DFT results

Formula	System	Functional	Isotropic ¹⁴N hyperfine coupling a [MHz]	Axial ¹⁴N hyperfine coupling b (A∥ = a + 2b) [MHz]	Quadrupole coupling eQVzz/h of ¹⁴N [MHz]	Field-gradient asymmetry η	Net spin on the atom (in its Voronoi cell) [electrons]	Net s spin on the atom (in its PAW sphere) [electrons]
AlN (aluminium nitride)	Y_Al–Zn_Al, charge +1, spin 1, about C1 symmetry, nucleus: N with 2 Al at 1.87 to 1.93 Å, 1 Zn at 1.96 Å and 1 Y at 2.18 Å, with the most spin	HSE06 hybrid DFT	12.2	14.7	4.26	0.12	0.645	0.017